Simulation summary

Q: What does r2SCAN meta-GGA give for Rh₅Cu₅B₂ (F-43m)?
A: The unscreened Drude plasma energy is 1.66 eV, the lowest plasmon frequency is 21.26 eV, the negative of the ratio of the real to the imaginary part of the permittivity at 633 nm is 0.25, the solar energy absorption of an opaque layer is 35 %, the visible light transmission (VLT) through a 10 nm film is 19 % and the mean imaginary part of the interband dielectric function from 800 to 2500 nm is 62.

Task: estimate the r2SCAN meta-GGA result for V₁₁Rh (Immm).
Answer: hyperbolic window width 0.00 eV and mean imaginary part of the interband dielectric function from 800 to 2500 nm 37

Q: What does r2SCAN meta-GGA give for Ti11Co4Pd9 (Cmmm)?
A: The zz component of the Co electric-field-gradient tensor in its principal axis system is 4.52 ×10²¹ V/m², the EFG asymmetry (Co) is 0.52, the magnitude of e²qQ/h at the Co site is 45.9 MHz and the highest zero-field quadrupole resonance frequency of the Co nuclei is 9.57 MHz.

Task: estimate the r2SCAN meta-GGA result for AgSe2O5 (Pbcn).
Answer: average QTAIM atomic volume of Ag 15.9 Å³, average QTAIM atomic volume of Se 15.1 Å³ and average QTAIM atomic volume of O 15.2 Å³

Q: What does r2SCAN meta-GGA give for YSc3Au4 (R-3m)?
A: The elastic stiffness constant C11 is 168 GPa, the elastic stiffness constant C12 is 80.1 GPa, the elastic stiffness constant C13 is 82.1 GPa, the elastic stiffness constant C33 is 111 GPa, the elastic stiffness constant C44 is 37.5 GPa and the elastic stiffness constant C14 is -9.7 GPa.

Q: What does r2SCAN meta-GGA give for Mg₃Cu₇Zn₂ (R-3m)?
A: The worst-axis ρ_0λ is 11.2 ×10⁻¹⁶ Ω m².

Task: estimate the r2SCAN+U shifted to the HSE06 gap result for Ra₂NbVO₆ (I4/mmm).
Answer: calculated energy difference ΔE (absorption onset minus band gap) 1.53 eV, direct optical absorption onset E_onset at 10 μm⁻¹ 3.91 eV, absorption coefficient at 589 nm from direct transitions 0.0091 per μm and η_max of an ideal 0.5 μm thick solar cell (direct transitions only) 1.3 %

Task: estimate the r2SCAN meta-GGA result for PbNb₃S₆ (P6₃/mcm).
Answer: abs. cross section per particle volume (small sphere in water, 400–700 nm) 8.2 μm²/μm³ and abs. cross section per particle volume (small sphere in water, 700–1350 nm) 1.3 μm²/μm³

Task: estimate the HSE06 hybrid DFT result for K₃NiH₅ (P4/mbm).
Answer: calculated E_g^dir 4.00 eV and calculated band gap with SOC 3.93 eV

Q: What does r2SCAN meta-GGA give for Gd₂Zn₆Ge₃ (P-62m)?
A: The elastic stiffness constant C11 is 166 GPa, the elastic stiffness constant C12 is 52.4 GPa, the elastic stiffness constant C13 is 47.4 GPa, the elastic stiffness constant C33 is 162 GPa and the elastic stiffness constant C44 is 57.1 GPa.

Q: What does HSE06 hybrid DFT give for Fr₂LiCeI₆ (Fm-3m)?
A: The calculated E_g^dir is 4.06 eV.

Task: estimate the HSE06 hybrid DFT result for TlPdCl₆ (C2/m).
Answer: calculated energy gap 1.14 eV

Q: What does r2SCAN meta-GGA give for pyrochlore lead metastannate?
A: The magnitude of e²qQ/h at the O site is 3.69 MHz and the highest zero-field quadrupole resonance frequency of the O nuclei is 1.10 MHz.

Q: What does r2SCAN meta-GGA give for Ba₆Sr₅Mg (Immm)?
A: The plasma energy ħω_p is 1.45 eV, the rms Fermi velocity ⟨v_F²⟩^(1/2) is 2.66 ×10⁵ m/s, the ρ_0 × λ is 67.4 ×10⁻¹⁶ Ω m², the ω_p,min is 1.05 eV, the ω_p,max is 1.86 eV and the product of resistivity and electron mean free path along the most favourable axis is 43.3 ×10⁻¹⁶ Ω m².

Q: What does r2SCAN meta-GGA give for VNiPt₃ (C2/c)?
A: The worst-axis ρ_0λ is 22.9 ×10⁻¹⁶ Ω m².

Q: What does r2SCAN+rVV10 give for Cs5P5Se12 (P-4)?
A: The electron eff. mass (ab plane) is 1.2 m0 and the electron m* (∥ c) is 0.63 m0.

Task: estimate the r2SCAN meta-GGA result for AgAl (P4/nmm).
Answer: Ag 4d orbital occupancy per atom 9.7, E_F-referenced center of mass of the occupied Ag 4d partial DOS -6.05 eV, Al 3p orbital occupancy per atom 2.4 and E_F-referenced center of mass of the occupied Al 3p partial DOS -4.29 eV

Q: What does r2SCAN+rVV10 give for C₁₄H₁₁Cl₃N₄O₂ (P-1)?
A: The hole eff. mass (2° from a) is 3.8 m0 and the hole effective mass at 18° from the normal to the ab plane is 47 m0.

Q: What does r2SCAN+rVV10 give for GaIF (P-1)?
A: The electron band mass is 0.43 m0.

Task: estimate the r2SCAN meta-GGA result for Sr₂MnPt₃Si₄ (P-4m2).
Answer: magnitude of e²qQ/h at the Mn site 15.7 MHz and highest zero-field quadrupole resonance frequency of the Mn nuclei 4.70 MHz

Q: What does r2SCAN meta-GGA give for MgZnAl₆ (Amm2)?
A: The Zn 3d orbital occupancy per atom is 9.9, the E_F-referenced center of mass of the occupied Zn 3d partial DOS is -7.82 eV, the Al 3p orbital occupancy per atom is 2.3 and the E_F-referenced center of mass of the occupied Al 3p partial DOS is -4.20 eV.

Q: What does r2SCAN meta-GGA give for Sc₆CoSn₂ (P-62m)?
A: The zz component of the Co electric-field-gradient tensor in its principal axis system is 6.80 ×10²¹ V/m², the EFG asymmetry (Co) is 0.00, the magnitude of e²qQ/h at the Co site is 69.0 MHz, the highest zero-field quadrupole resonance frequency of the Co nuclei is 14.8 MHz, the zz component of the Sn electric-field-gradient tensor in its principal axis system is 17.0 ×10²¹ V/m² and the EFG asymmetry (Sn) is 0.00.

Q: What does r2SCAN meta-GGA give for Sc3Te (P21/m)?
A: The worst-axis ρ_0λ is 135 ×10⁻¹⁶ Ω m².

Task: estimate the r2SCAN meta-GGA result for La₃CoAlS₇ (P6₃).
Answer: S 3p orbital occupancy per atom 4.8 and occupied S 3p band centre relative to the VBM -2.33 eV